Within r2SCAN, Gd2Ge2O7 (Fd-3m) is found to have a mean linear thermal expansion coefficient at room temperature within the full quasi-harmonic approximation (r2SCAN) of 7.6 10⁻⁶/K and a percentage of the positive CTE contribution offset by negative-Grüneisen modes at room temperature (r2SCAN) of 0.00 %. Al$_{2}$Ta$_{6}$O$_{11}$ (#164) was studied in r2SCAN, where its mean linear thermal expansion coefficient at room temperature within the full quasi-harmonic approximation (r2SCAN) equals 4.0 10⁻⁶/K and its percentage of the positive CTE contribution offset by negative-Grüneisen modes at room temperature (r2SCAN) equals 2 %. Within r2SCAN, Ba$_{6}$Mg$_{23}$Si (#225) is found to have a mean linear thermal expansion coefficient at room temperature within the full quasi-harmonic approximation (r2SCAN) of 22.1 10⁻⁶/K, a percentage of the positive CTE contribution offset by negative-Grüneisen modes at room temperature (r2SCAN) of 1 % and a r2SCAN thermal pressure coefficient in the high-temperature limit of 1.64 MPa/K. Within r2SCAN, BaLaOF$_{3}$ (#129) is found to have a mean linear thermal expansion coefficient at room temperature within the full quasi-harmonic approximation (r2SCAN) of 17.5 10⁻⁶/K, a percentage of the positive CTE contribution offset by negative-Grüneisen modes at room temperature (r2SCAN) of 0.00 % and a r2SCAN mismatch in average coefficient of linear thermal expansion at room temperature against a target of 17 × 10⁻⁶/K of 1.1 10⁻⁶/K. Al$_{2}$SiO$_{5}$ (#58) was studied in r2SCAN, where its mean linear thermal expansion coefficient at room temperature within the full quasi-harmonic approximation (r2SCAN) equals 6.2 10⁻⁶/K, its percentage of the positive CTE contribution offset by negative-Grüneisen modes at room temperature (r2SCAN) equals 2 %, its lowest principal thermal expansivity at room temperature from r²SCAN equals 0.4 10⁻⁶/K, its maximum directional CTE α$_{max}$ (r2SCAN, 300 K) equals 10.9 10⁻⁶/K, its r2SCAN thermal expansion anisotropy α$_{max}$ − α$_{min}$ over the three axes at room temperature equals 10.5 10⁻⁶/K and its thermal expansion coefficient along the axis of lowest expansion at room temperature calculated with r2SCAN equals 0.4 10⁻⁶/K. As measured, it has a linear thermal expansion coefficient of 8.7 10⁻⁶/K (andalusite, 298 to 573 K). Within r2SCAN, TlRaO3 (Pm-3m) is found to have a mean linear thermal expansion coefficient at room temperature within the full quasi-harmonic approximation (r2SCAN) of 21.7 10⁻⁶/K, a percentage of the positive CTE contribution offset by negative-Grüneisen modes at room temperature (r2SCAN) of 0.00 % and a Young's modulus times the square of the r2SCAN mean linear thermal expansion coefficient at room temperature of 50.2 J/(m³ K²). Within r2SCAN, Na$_{5}$Sr$_{6}$Mg$_{7}$ (#164) is found to have a mean linear thermal expansion coefficient at room temperature within the full quasi-harmonic approximation (r2SCAN) of 30.7 10⁻⁶/K, a percentage of the positive CTE contribution offset by negative-Grüneisen modes at room temperature (r2SCAN) of 0.00 % and an adiabatic compression heating coefficient at room temperature calculated with the r²SCAN functional of 21.1 K/GPa. Ni$_{3}$ZnAlGe$_{5}$ (#71) was studied in r2SCAN, where its mean linear thermal expansion coefficient at room temperature within the full quasi-harmonic approximation (r2SCAN) equals 16.5 10⁻⁶/K, its percentage of the positive CTE contribution offset by negative-Grüneisen modes at room temperature (r2SCAN) equals 0.00 % and its r2SCAN mismatch in average coefficient of linear thermal expansion at room temperature against a target of 21 × 10⁻⁶/K equals 5.9 10⁻⁶/K. Within r2SCAN, zinc aluminum sulfide (#82) is found to have a mean linear thermal expansion coefficient at room temperature within the full quasi-harmonic approximation (r2SCAN) of 7.0 10⁻⁶/K and a percentage of the positive CTE contribution offset by negative-Grüneisen modes at room temperature (r2SCAN) of 2 %. Within r2SCAN, AlB2-type chromium diboride is found to have a mean linear thermal expansion coefficient at room temperature within the full quasi-harmonic approximation (r2SCAN) of 6.9 10⁻⁶/K and a percentage of the positive CTE contribution offset by negative-Grüneisen modes at room temperature (r2SCAN) of 0.00 %. Measurements on it find a linear thermal expansion coefficient of 10.5 10⁻⁶/K (hexagonal). Within r2SCAN, CuBe$_{2}$AlO$_{4}$ (#164) is found to have a mean linear thermal expansion coefficient at room temperature within the full quasi-harmonic approximation (r2SCAN) of 6.0 10⁻⁶/K, a percentage of the positive CTE contribution offset by negative-Grüneisen modes at room temperature (r2SCAN) of 0.00 % and a r2SCAN-calculated κ$_{ph}$/CLTE at room temperature of 15.01 MW/m. ε1-Cu3Ge (Pmmn) was studied in r2SCAN, where its mean linear thermal expansion coefficient at room temperature within the full quasi-harmonic approximation (r2SCAN) equals 22.0 10⁻⁶/K, its percentage of the positive CTE contribution offset by negative-Grüneisen modes at room temperature (r2SCAN) equals 0.00 % and its Young's modulus times the square of the r2SCAN mean linear thermal expansion coefficient at room temperature equals 50.9 J/(m³ K²). DyYbMg$_{6}$ (#123) was studied in r2SCAN, where its mean linear thermal expansion coefficient at room temperature within the full quasi-harmonic approximation (r2SCAN) equals 20.9 10⁻⁶/K, its percentage of the positive CTE contribution offset by negative-Grüneisen modes at room temperature (r2SCAN) equals 0.00 % and its Young's modulus times the square of the r2SCAN mean linear thermal expansion coefficient at room temperature equals 24.6 J/(m³ K²). orthorhombic cobalt ditelluride (#58) was studied in r2SCAN, where its mean linear thermal expansion coefficient at room temperature within the full quasi-harmonic approximation (r2SCAN) equals 13.6 10⁻⁶/K, its percentage of the positive CTE contribution offset by negative-Grüneisen modes at room temperature (r2SCAN) equals 0.00 % and its r2SCAN mismatch in average coefficient of linear thermal expansion at room temperature against a target of 21 × 10⁻⁶/K equals 8.4 10⁻⁶/K. Within r2SCAN, SrCaZr$_{2}$O$_{6}$ (#26) is found to have a mean linear thermal expansion coefficient at room temperature within the full quasi-harmonic approximation (r2SCAN) of 9.0 10⁻⁶/K, a percentage of the positive CTE contribution offset by negative-Grüneisen modes at room temperature (r2SCAN) of 0.00 %, a lowest principal thermal expansivity at room temperature from r²SCAN of 1.7 10⁻⁶/K, a maximum directional CTE α$_{max}$ (r2SCAN, 300 K) of 12.3 10⁻⁶/K, a r2SCAN thermal expansion anisotropy α$_{max}$ − α$_{min}$ over the three axes at room temperature of 10.6 10⁻⁶/K and a thermal expansion coefficient along the axis of lowest expansion at room temperature calculated with r2SCAN of 1.7 10⁻⁶/K. ScMnCo2 (Fm-3m) was studied in r2SCAN, where its mean linear thermal expansion coefficient at room temperature within the full quasi-harmonic approximation (r2SCAN) equals 15.0 10⁻⁶/K, its percentage of the positive CTE contribution offset by negative-Grüneisen modes at room temperature (r2SCAN) equals 0.00 % and its estimated high-temperature thermal pressure coefficient (r2SCAN) equals 5.72 MPa/K. Within r2SCAN, YCoC$_{2}$ (#38) is found to have a mean linear thermal expansion coefficient at room temperature within the full quasi-harmonic approximation (r2SCAN) of 7.6 10⁻⁶/K and a percentage of the positive CTE contribution offset by negative-Grüneisen modes at room temperature (r2SCAN) of 1 %. Within r2SCAN, MgPt$_{3}$O$_{6}$ (#65) is found to have a mean linear thermal expansion coefficient at room temperature within the full quasi-harmonic approximation (r2SCAN) of 6.0 10⁻⁶/K and a percentage of the positive CTE contribution offset by negative-Grüneisen modes at room temperature (r2SCAN) of 0.00 %. Within r2SCAN, CoAlO$_{3}$ (#161) is found to have a mean linear thermal expansion coefficient at room temperature within the full quasi-harmonic approximation (r2SCAN) of 5.1 10⁻⁶/K, a percentage of the positive CTE contribution offset by negative-Grüneisen modes at room temperature (r2SCAN) of 0.00 % and a r2SCAN-calculated κ$_{ph}$/CLTE at room temperature of 12.11 MW/m. CaMg2 (Fd-3m) was studied in r2SCAN, where its mean linear thermal expansion coefficient at room temperature within the full quasi-harmonic approximation (r2SCAN) equals 21.2 10⁻⁶/K and its percentage of the positive CTE contribution offset by negative-Grüneisen modes at room temperature (r2SCAN) equals 0.00 %. BaNi$_{2}$ (#11) was studied in r²SCAN+rVV10, where its mean linear thermal expansion coefficient at room temperature within the full quasi-harmonic approximation (r2SCAN) equals 10.6 10⁻⁶/K and its percentage of the positive CTE contribution offset by negative-Grüneisen modes at room temperature (r2SCAN+vdW) equals 7 %.